crystal; case; theory; remark; photoluminescence linewidth at 0 K for recombination of a conduction-band electron with the defect in charge state +4 [eV]
monoclinic hafnium(IV) oxide; tellurium substitutional on oxygen (Te_O), oxygen site having 4 hafnium neighbours, mean distance 2.20 Å, excess of spin-up over spin-down worth 0 μB at charge +4 and 1 μB at charge +3; HISS; "it has rearranged away from the named sites; one charge is never the lowest (negative U); an unsure charge correction; such values missed their lab check"; 0.54